Computed values

CdHg₂Zn₂Se₅ in I-4m2, No. 119 by DFT-PBEsol → average volume per atom 26.0 Å³ per atom
ScZrPtPd(110) surface in F-43m, No. 216, d_slab = 4.6 Å by PET-OMAD-S (machine-learned potential) → surface energy 1.21 J m⁻²
TiBrClI in P2₁/m, No. 11 by HSE06+D3(BJ) (remark: doubtful: the cell's symmetry or starting geometry may have kept it from a lower structure) → maximum site-projected spin moment 0.215 Bohr magnetons
SnSi₆ in R3m, No. 160, Ga_Si (site 7 of 12), x_Ga = 8.33% by DFT-HSE06 → calculated E_LUMO − E_HOMO 0.000 eV
Ga₂AlAsSb₂ in Pm, No. 6, Zn_Ga (site 1 of 4), on 1 of 8 sublattice sites by DFT-HSE06 → substitution energy 0.76 eV
Ba₃Ca₃As₂P₄ in P-62m, No. 189 by DFT-HSE06 → calculated largest eigenvalue gap in the neighborhood of the Fermi level 0.797 eV, calculated E_LUMO − E_HOMO 0.797 eV
AlB3N2P2 in Cm, sheet, 2 layers by GW (G0W0 from PBEsol) → calculated minimum direct band gap 3.334 eV
ZrNiCuAl(110) surface in F-43m, No. 216, d_slab = 8.6 Å by mTASK → density of states within about 0.2 eV of the Fermi energy 0.500 states/eV per atom
InS, Ga_In in a sheet, on 1 of 18 sublattice sites by PBEsol+D3(BJ) → valence band maximum below the vacuum level 6.10 eV
Fe₄Co₇Pt₃ in P4mm, No. 99, Mo_Fe (site 3 of 4), x_Mo = 25% by DFT-r2SCAN → density of states within about 0.4 eV of the Fermi energy 0.627 states/eV per atom, spin polarization around the Fermi energy -41.83 %, total spin moment per cell 21.92 Bohr magnetons, maximum site-projected spin moment 2.884 Bohr magnetons
ordered PtSe₁.₈Te₀.₂ in P3m1, No. 156, neutral Va_Se (site 6 of 9), 60-atom supercell by MS-B86bl → density of states within about 0.4 eV of the Fermi energy 0.254 states/eV per atom
Ba₆RhSb₂ in P31m, No. 157, neutral Nᵢ, relative to the pure elements, supercell of 27 atoms by DFT-r2SCAN (remark: doubtful: it includes the strain energy of another functional's geometry) → defect formation enthalpy ΔH_f -1.65 eV